DFT results

## Hf-doped SrTiO₃ perovskite (4 Hf replacing Ti per 8 f.u.), one quasi-random cell, stress-free, space group Cc
r2SCAN+rVV10 results
remark: not checked against measurements
theoretical bandgap: 2.98 eV

## antipolar orthorhombic (Pbca) HfO2 with Ga on 18.8% of the cation sites and compensating vacancies on 4.69% of the O sites, stress-free, one quasi-random Hf26Ga6O61 cell
r2SCAN+rVV10 results
remark: not checked against measurements
theoretical bandgap (counting any defect levels): 4.08 eV

## antipolar orthorhombic (Pbca) ZrO₂ doped with 6.25 cat.% Gd, charge-compensated by oxygen vacancies on 1.56% of the O sites, epitaxially strained to the (111) plane of the polar phase at +3% biaxial strain, in its own lowest-energy orientation, single Zr₃₀Gd₂O₆₃ SQS
DFT (LDA) results
remark: not checked against measurements; 4f levels left out
theoretical bandgap (counting any defect levels): 3.65 eV

## layered hexagonal (held flat) GaN with Lu on 8.33% of the cation sites, clamped to the wurtzite phase's (0001) plane at -3% biaxial strain, one quasi-random Ga44Lu4N48 cell
r2SCAN+rVV10 results
remark: the same calculation in HSE06 missed its lab check
theoretical bandgap (counting any defect levels): 1.76 eV

## t-ZrO₂:Sr (P42/nmc) with 3.12% Sr on the cation sublattice and 1.56% charge-compensating V_O on the O sublattice, no applied stress, one SQS realization with cell contents Zr₃₁SrO₆₃
HSE06 on r2SCAN+rVV10 geometries results
remark: not checked against measurements
theoretical bandgap (counting any defect levels): 5.50 eV

## zinc blende ZnO with Cd on 16.7% of the cation sites, stress-free, one quasi-random Zn40Cd8O48 cell
HSE06 on r2SCAN+rVV10 geometries results
remark: this method missed its lab check
theoretical bandgap (counting any defect levels): 2.05 eV

## 6.25 cat.% Gd + 3.12 cat.% Ti co-doped tetragonal Hf₀.₅Zr₀.₅O₂ (P42/nmc) with compensating O vacancies on 1.56% of O sites, no applied stress, one SQS realization with cell contents Zr₁₅Hf₁₄Gd₂TiO₆₃
DFT-PBEsol results
remark: not checked against measurements; 4f levels left out
theoretical bandgap (counting any defect levels): 3.61 eV

## Zr-doped CaTiO₃ perovskite (3 Zr replacing Ti per 8 f.u.), SG P1, 1 SQS cell, unstressed
HSE06 on r2SCAN+rVV10 geometries results
remark: not checked against measurements
theoretical bandgap: 4.18 eV

## Er-substituted wurtzite AlN (50% cation-site substitution), σ = 0, Al₂₄Er₂₄N₄₈ SQS (one configuration), lowest path found for P reversal of 48 f.u., no constraint on the path
HSE06 on r2SCAN+rVV10 geometries results
remark: 4f levels left out
theoretical bandgap (at the transition state): 3.16 eV

## Pca2₁ HfO₂ with 6.25% Al on cation sites, compensated by vacancies on 1.56% of O sites, epitaxially strained to the (111) plane of the polar phase at +3% biaxial strain, in its own lowest-energy orientation, single Hf₃₀Al₂O₆₃ SQS
HSE06 on r2SCAN+rVV10 geometries results
remark: not checked against measurements; the best-oriented polar phase is strongly distorted
theoretical bandgap (counting any defect levels): 5.43 eV

## wurtzite-structure AlN containing 16.7 at.% calcium and 16.7 at.% titanium relative to total cations, (0001) layer biaxially strained by -3%, one Al₃₂Ca₈Ti₈N₄₈ quasirandom cell, no configurational averaging
r2SCAN+rVV10 results
remark: the same calculation in HSE06 missed its lab check
theoretical bandgap (counting any defect levels): 1.58 eV

## monoclinic P21/c Hf₀.₅Zr₀.₅O₂ doped with 3.12% Ge on the cation sites, no applied stress, one SQS realization with cell contents Zr₁₆Hf₁₅GeO₆₄
HSE06 on r2SCAN+rVV10 geometries results
remark: not checked against measurements
theoretical bandgap (counting any defect levels): 5.21 eV